Experimentally, Y2O3 (cubic, Ia-3) has a mean surface energy of 1.66 J/m² (surface enthalpy). r²SCAN predicts that the (0001) Y2O3 surface (space group R-3c, No. 167) (film thickness 15.2 Å) (remark: doubtful: it includes the strain energy of another functional's geometry) has an E_surf of 1.6 J/m^2.

r²SCAN gives the (10-10) wurtzite InN surface (film thickness 15.3 Å) an E_surf of 1.4 J/m^2.